compound & space group & case & method & remark & substitution energy E$_{sub}$ [eV] \\
\hline
titanium boride (Ti$_3$B$_4$) & C2/m & $\mathrm{Cl_{B}}$ (9-fold site), 1 in 20 & HSE06 & - & 3.87 \\
Pd$_2$P$_2$O$_7$ & C2/c & $\mathrm{Au_{Pd}}$ (site 2 of 2), 1 in 8 & r2SCAN+rVV10 & doubtful: it includes the strain energy of another functional's geometry & 1.27 \\
SrHfO3 & Pnma & Ca substituting for Hf, 1 in 8 & PBEsol & - & 7.56 \\
RuRh4Al5 & P4/mmm & Pd substituting for Ru, 1 in 4 & r2SCAN+D3(BJ)-ATM & - & -0.40 \\